First-principles data

crystal & space group & experimental value & theory & ΔHf [eV/atom] \\
\hline
monoclinic Ge1 Hf3 O8 & C2/m, monoclinic & - & GGA-PBEsol & -3.07 \\
rocksalt sodium chloride & - & formation enthalpy = -411.3 kJ/mol (cubic, 298 K) & GGA-PBE & -1.84 \\
In6NAs5 & P3m1 & - & GGA-PBEsol & -0.05 \\
orthorhombic indium gallium phosphide (InGa4P5) & Imm2, orthorhombic & - & DFT-LDA & -0.37 \\
orthorhombic Fe-Pt-Pd compound Fe2PtPd & Pmmm, orthorhombic & - & GGA-PBE & -0.15 \\
tetragonal strontium magnesium silicide (SrMgSi) & P4/nmm, tetragonal & - & WC & -0.43 \\
cubic scandium lead carbide (Sc3PbC) & Pm-3m, cubic & - & PET-OMat-S (machine-learned potential) & -0.70 \\
orthorhombic vanadium titanium silicide (VTiSi2) & Cmmm, orthorhombic & - & PET-OMAD-S (machine-learned potential) & -0.48 \\